Calculated properties

- TiZr3Pb4O12 (Pm): r2SCAN strongest Raman line 146 cm-1, strongest Raman line percent of area 16, strongest Raman line efficiency 300 ×10⁻⁹ per cm per sr, total Raman efficiency 1900 ×10⁻⁹ per cm per sr, mean electronic permittivity 5.64
- SnZnCuAgTe4 (I-4): r2SCAN + spin-orbit coupling (remark: The undoped crystal's own electrons and holes change the coefficient by 10 μV/K or more up to 10²⁰ per cm³ at 300 K, up to 10²⁰ at 600 K and up to 10²⁰ at 900 K, and the second set's often at heavier doping and lower temperature too. Those values, of which some even have their sign reversed, hang on the overlap, and on giving electrons and holes the same relaxation time. r2SCAN can close a real gap. HSE06 gives these bands a gap of 0.24 eV) undoped Seebeck coefficient (a, 300 K) -24 μV/K, undoped Seebeck coefficient (a, 600 K) -39 μV/K, undoped Seebeck coefficient (a, 900 K) -41 μV/K, undoped Seebeck coefficient (c, 300 K) 1 μV/K, undoped Seebeck coefficient (c, 600 K) 11 μV/K, undoped Seebeck coefficient (c, 900 K) 36 μV/K
- Ir3ScSi7 (R-3c): r2SCAN + spin-orbit coupling (remark: The undoped crystal's own electrons and holes change the coefficient by 10 μV/K or more up to 10²⁰ per cm³ at 300 K, up to 10²⁰ at 600 K and up to 10²⁰ at 900 K, and the second set's often at heavier doping and lower temperature too. Those values, of which some even have their sign reversed, hang on the overlap, and on giving electrons and holes the same relaxation time. HSE06 gives these bands no gap) undoped conductivity over relaxation time (a, 300 K) 12 ×10¹⁸ per Ω m s, undoped conductivity over relaxation time (a, 600 K) 15 ×10¹⁸ per Ω m s, undoped conductivity over relaxation time (a, 900 K) 18 ×10¹⁸ per Ω m s, undoped conductivity over relaxation time (c, 300 K) 9.7 ×10¹⁸ per Ω m s, undoped conductivity over relaxation time (c, 600 K) 11 ×10¹⁸ per Ω m s, undoped conductivity over relaxation time (c, 900 K) 13 ×10¹⁸ per Ω m s
- Pd3NiS4 (P4_2/m), holes: r2SCAN + spin-orbit coupling (remark: The undoped crystal's own electrons and holes change the coefficient by 10 μV/K or more up to 10¹⁸ per cm³ at 300 K, up to 10²⁰ at 600 K and up to 10²¹ at 900 K, and the second set's often at heavier doping and lower temperature too. Those values, of which some even have their sign reversed, hang on the gap, and on giving electrons and holes the same relaxation time. r2SCAN usually makes a gap too narrow. HSE06 gives these bands a gap of 1.06 eV) highest power factor over relaxation time (300 K) 12 ×10¹⁰ W/(m K² s), highest power factor over relaxation time (600 K) 17 ×10¹⁰ W/(m K² s), highest power factor over relaxation time (900 K) 12 ×10¹⁰ W/(m K² s)